When the Sr-F pair (Sr_Hf–F_O) in ferroelectric orthorhombic HfO2 (charge 0, spin 1/2, on the O site with 3 Hf at a mean 2.10 Å, about C1 symmetry, nucleus: Hf with 7 O at 2.01 to 2.33 Å, 2.08 Å from the atom with the most spin) is calculated with DD-PBE0 on HSE06 geometries (remark: this charge is never the stable one; the electron may be partly the host's own), the Voronoi atomic spin population ρ is -0.011 electrons.